First-principles data

A surface Zr atom (bonded to 6 O, and to C of the adsorbate; 1.6 Å below the adsorbate-free surface's top heavy atom) beside the adsorbed product of the step OH* + aniline → NHPh* + H2O on hydroxylated (-111) face of monoclinic-phase ZrO2 bearing 4.5 bridging OH groups per square nanometer (surface coverage 0.75 nm⁻²) was studied in r2SCAN ΔSCF on r2SCAN+rVV10 geometries (remark: its lab check passed, but had no case like this; its calibration, in a metal, may not carry over; the product may have lower forms; less sure for a transition metal in a compound), where its binding energy Eb of the zirconium 3d5/2 level with respect to the vacuum level of the surface without adsorbates (calibrated to one measured line) equals 185.76 eV. Within PBEsol ΔSCF on r2SCAN+rVV10 geometries, a Zr atom (in C12H34N4Zr; bonded to 4 N, and to O of the surface) of reacted Zr(NEtMe)4 (turned into C12H34N4Zr (with H2 from the slab, on O)) on amorphous SiO2 surface at a coverage of 4.1 OH per nm² (surface coverage 0.69 nm⁻²) (remark: its lab check passed, but had no case like this; one small patch, and a learned potential made the glass; the surface is metastable, as it has a lower form; its calibration, in a metal, may not carry over; other products may be lower; less sure for a transition metal in a compound) is found to have a binding energy Eb of the zirconium 3d5/2 level with respect to the vacuum level of the surface without adsorbates (calibrated to one measured line) of 186.66 eV.